## orthorhombic ZrTe<sub>2</sub> (Cmc2<sub>1</sub>, No. 36)
rVV10 results
remark: doubtful
density of states within about 0.4 eV of the Fermi level: 0.341 states/eV per atom

## rhombohedral NiAg<sub>2</sub>Cu<sub>5</sub> (R3m, No. 160), substitutional Li on the Cu site (site 2 of 5), 20% Li
r2SCAN results
density of states within about 0.4 eV of the Fermi level: 0.408 states/eV per atom
spin polarisation near the Fermi level: -22.52 %
net spin moment of the cell: 0.290 μB
largest spin moment on one atom: 0.383 μB

## MnInAl₂Zn₂S₈ (C2/m, No. 12)
OFR2 results
density of states within about 0.4 eV of the Fermi level: 0.113 states/eV per atom
spin polarisation near the Fermi level: 96.03 %
largest spin moment on one atom: 3.740 μB

## orthorhombic CaZn (Cmcm, No. 63)
PBEsol results
density of states within about 0.4 eV of the Fermi level: 0.774 states/eV per atom

## ZrTaV4 (F-43m), neutral V-on-Ta antisite, 24-atom cell
r²SCAN+rVV10 results
density of states within about 0.4 eV of the Fermi level: 1.686 states/eV per atom

## orthorhombic Sc<sub>2</sub>Zn<sub>3</sub>In<sub>3</sub> (Pmmm, No. 47)
optB88-vdW results
density of states within about 0.4 eV of the Fermi level: 0.490 states/eV per atom

## tetragonal Ir<sub>6</sub>InAl (P4/mmm, No. 123), substitutional Au on the Ir site (next to 4 In and 8 Ir), 1 in 24
r²SCAN+rVV10 results
density of states within about 0.4 eV of the Fermi level: 0.910 states/eV per atom

## cubic ReO<sub>3</sub>, substitutional Se on the O site, 1 in 24
AM05 results
density of states within about 0.4 eV of the Fermi level: 0.278 states/eV per atom

## tetragonal Ba<sub>2</sub>Fe<sub>2</sub>OS<sub>2</sub>F<sub>2</sub> (I4/mmm, No. 139), neutral S vacancy, 36-atom cell
HSE06 results
remark: doubtful: the run may have ended in a false, metastable or unconverged electronic or spin state
density of states within about 0.4 eV of the Fermi level: 0.064 states/eV per atom
spin polarisation near the Fermi level: -100 %

## trigonal Hf<sub>2</sub>VC<sub>3</sub> (P-3m1, No. 164)
LAK results
density of states within about 0.4 eV of the Fermi level: 0.306 states/eV per atom

## 4Hb-TaSe<sub>2</sub> (P6<sub>3</sub>/mmc, No. 194), substitutional Sc on the Ta site (site 1 of 2), 1 in 16
r²SCAN+D3(BJ) results
remark: doubtful: the cells may differ in a second way, such as a distortion that only some of them made, so their differences needn't come from the stated change
density of states within about 0.4 eV of the Fermi level: 0.473 states/eV per atom

## hexagonal Hf<sub>5</sub>Pt<sub>3</sub> (P6<sub>3</sub>/mcm, No. 193), neutral Pt vacancy, 32-atom cell
PBEsol results
density of states within about 0.4 eV of the Fermi level: 0.950 states/eV per atom

## Hf2Zr4FeSn2 (Amm2)
r²SCAN+rVV10 results
density of states within about 0.4 eV of the Fermi level: 0.888 states/eV per atom
energy of mixing from Zr6FeSn2 and Hf6FeSn2 in the P-62m structure: 24.64 meV/atom

## tetragonal Nb<sub>3</sub>Si<sub>2</sub> (P4/mbm, No. 127)
HSE06 results
density of states within about 0.4 eV of the Fermi level: 0.436 states/eV per atom

## mitrofanovite Pt<sub>3</sub>Te<sub>4</sub>, substitutional Ir on the Pt site (next to 3 Pt and 3 Te), 1 in 12
HSE06 results
density of states within about 0.4 eV of the Fermi level: 0.278 states/eV per atom

## BaSi (Pnma), neutral Si vacancy, 32-atom cell
LDA results
density of states within about 0.4 eV of the Fermi level: 0.520 states/eV per atom

## tetragonal Cu<sub>8</sub>SiGe (P4/m, No. 83)
r²SCAN-L results
density of states within about 0.4 eV of the Fermi level: 0.266 states/eV per atom
energy of mixing from Cu4Ge and Cu4Si in the C2/m structure: 1.027 meV/atom

## antiperovskite Ti<sub>3</sub>AlC
HISS results
density of states within about 0.4 eV of the Fermi level: 0.438 states/eV per atom

## zircon-type LuCrO<sub>4</sub>
HSE06 results
density of states within about 0.4 eV of the Fermi level: 0.002 states/eV per atom
largest spin moment on one atom: 0.863 μB

## hexagonal NbZn<sub>3</sub> (P-6m2, No. 187)
rMS-RPBEl results
density of states within about 0.4 eV of the Fermi level: 0.558 states/eV per atom

## Y5Ga2Sn (Fmmm), neutral Sn vacancy, 32-atom cell
r2SCAN results
density of states within about 0.4 eV of the Fermi level: 0.965 states/eV per atom

## rhombohedral Mg<sub>4</sub>RhPd<sub>2</sub>Ag (R-3m, No. 166), neutral Mg-on-Ag antisite defect, 32-atom cell
LDA results
density of states within about 0.4 eV of the Fermi level: 0.405 states/eV per atom

## cubic HfTiMn<sub>4</sub> (F-43m, No. 216), substitutional Zr on the Ti site, 1 in 4
N12 results
density of states within about 0.4 eV of the Fermi level: 1.234 states/eV per atom
spin polarisation near the Fermi level: 22.16 %
net spin moment of the cell: 10.71 μB
largest spin moment on one atom: 0.872 μB

## tetragonal Ir<sub>2</sub>ZnAl (P4/mmm, No. 123)
PBEsol results
density of states within about 0.4 eV of the Fermi level: 0.305 states/eV per atom
shear modulus (Hill average): 120.7 GPa
Young's modulus (Hill average): 310.7 GPa
elastic constant C11: 379.6 GPa
elastic constant C12: 174.8 GPa
elastic constant C13: 177.3 GPa